DFT results

hexagonal Ru [P63/mmc, No. 194], decohesion at a (0001) layer of scandium atoms substituting for ruthenium, 3.95 Sc per nm² or 1 per 4 primitive cells of the plane, neutral cell, cut between atomic planes 2.13 Å apart | PBEsol on rescaled r²SCAN geometries (remark: not checked against measurements) | relaxed W_sep (total for the two surfaces) 5.28 J m⁻²
wurtzite ZnO [P63mc], F on O's site next to Na on Zn's site, in its lowest form at each charge | DD-r²SCAN (remark: not checked against measurements) | defect relaxation volume for q = 0 7.4 Å3 | rate of change of formation energy with (001) in-plane biaxial tensile strain at charge 0 -93 meV/% | dE_f/dε for uniaxial stress ∥ [100] (ε > 0 in tension, q = 0, min. over orientations) -28 meV/% | rate of change of the formation energy with uniaxial-stress tensile strain along [100], q = 0, highest value over orientations -21 meV/%
monoclinic HfO2 [P21/c, No. 14], interstitial C atom (C_i), net spin 0 μB at charge +4 and 1 μB at charge +3, in a metastable form at charge +4 | HISS (remark: one charge is never the lowest (negative U); such values missed their lab check) | Franck–Condon relaxation energy in charge state +4 after a vertical transition from charge state +3 2.40 eV | Huang–Rhys factor on the q = +4 potential energy surface, starting from the q = +3 structure 55 | effective phonon energy ħΩ in charge state +4, along the +4/+3 configuration coordinate 41 meV | Franck–Condon relaxation energy in charge state +3 after a vertical transition from charge state +4 2.21 eV | Huang–Rhys factor on the q = +3 potential energy surface, starting from the q = +4 structure 43 | effective phonon energy ħΩ in charge state +3, along the +4/+3 configuration coordinate 48 meV
R3m phase of InGaZnO4 with hafnium impurities occupying 6.25% of the zinc lattice sites (7.7×10²⁰ per cm³), crystal with Ga and Zn in separate layers, periodic array of neutral dopants, at the undoped r2SCAN lattice, no spin-orbit coupling | TASK on r²SCAN geometries (remark: not checked against measurements) | center of gravity of the hafnium d level in the conduction band referenced to the valence band maximum 6.01 eV | lowest energy of the hafnium d level in the conduction band, referenced to the top of the valence band 5.91 eV | top of the Hf-derived d level resonant in the conduction band, referenced to Ev 6.31 eV | electron filling of the hafnium d level resonant with the conduction band 0.0 % | projection of the conduction-band Hf d level onto the Hf atom 42 %
4H-SiC [P63mc, No. 186], native C interstitial (C_i), 4H polytype, charge -1, spin 1/2, about Cs symmetry, nucleus: Si with 4 C at 1.78 to 1.90 Å, 1.78 Å from the atom with the most spin, the lower in isotropic coupling's size of 2 such | PBEsol on HSE06 geometries | net spin within the atom's Voronoi cell 0.014 electrons
OH-terminated amorphous Al2O3 (7.2 OH nm⁻²), reaction CoCp(CO)2 → Co(C5H5)(CO)* + CO (CoCp(CO)2 = dicarbonyl(cyclopentadienyl)cobalt), 1.11 nm² cell, gas at 10 Pa | transition-state theory on rev-vdW-DF2//r²SCAN+rVV10 (remark: this method missed its lab check on sticking probabilities; includes a surface proton's move; one patch of a glass that a learned potential made; the slab has a lower form; with estimated vibrations) | log10 of the net turnover frequency in s⁻¹ at 150 °C, neglecting competing reactions -11.3 | log10 of the net turnover frequency in s⁻¹ at 250 °C, neglecting competing reactions -9.2 | log10 of the net turnover frequency in s⁻¹ at 350 °C, neglecting competing reactions -7.7 | log10 of the net turnover frequency in s⁻¹ at 450 °C, neglecting competing reactions -6.7
a-MoO3 with 4.1 OH/nm² (Mo native oxide model), tricarbonyl(trimethylenemethane)ruthenium adsorbed on a full inhibitor layer of acetic acid (bound by AcOH + OH* → C2H3O2* + H2O; 4.1 per nm²), less one molecule per cell,, 1.46 nm² cell | transition-state theory on HSE06-D3(BJ)//r²SCAN+rVV10 (remark: not checked against measurements; a structure isn't fully relaxed; one patch of a glass that a learned potential made; the reference layer relaxed to a lower form; with estimated vibrations) | log10 of the molecular desorption rate constant in s⁻¹ at 150 °C 12.0
amorphous AlOF, reaction Al(CH3)2* + F* + Al(CH3)3(g) → Al(CH3)3* + AlF(CH3)2(g) at a top Al atom (originally bonded to 4 F and 2 O), in a rebuilt form of the surface, 1.39 nm² cell | HSE06-D3(BJ)//r²SCAN+rVV10 (remark: not checked against measurements; a state may be metastable; one site of one small amorphous model) | reaction energy of ligand uptake 1.71 eV
wurtzite AlN with 4.17% B and 4.17% Lu on the cation sublattice, stress-free, one quasi-random Al44B2Lu2N48 cell, single domain | DFT-HSE06 (remark: not checked against measurements) | C11 388 GPa | C12 141 GPa | C13 117 GPa | C33 365 GPa | C44 117 GPa
bare (100)-oriented TiN surface, ordered monolayer of the thiol C2H6S (R-SH → RS* + ½ H2, R = ethyl), 4.48 molecules per nm², 2 per cell | optB88-vdW on rev-vdW-DF2 geometries (remark: this kind of calculation missed its lab check; such changes were mostly too negative; noisy by about 0.05 eV) | Φ_coated − Φ_uncoated 0.94 eV
an isolated pair of neutral H and Ir atoms, lowest electronic state found, head-on collision, by centre-of-mass energy | scalar-relativistic ωB97M-V (remark: not checked against measurements) | r_min at 300 eV 0.3732 Å | r_min at 1000 eV 0.2244 Å | r_min at 3000 eV 0.1307 Å
step in which adsorbed MoO(OH)Cl2 and adsorbed H react to give adsorbed MoOCl2 and adsorbed H2O on Mo(110) | rev-vdW-DF2 (remark: the saddle is only one stage's, and another may be higher; DFT didn't follow the whole path; further bonds break past the saddle) | stretched Mo-O bond length in the TS geometry (bond breaking) 3.00 Å | TS O···H distance (bond formation) 0.98 Å | imaginary frequency of the transition state (magnitude, rigid slab) 68 cm-1 | Bader charge on the adsorbate in the transition state (net) -1.54 e | ZPE correction to the forward barrier 0.10 eV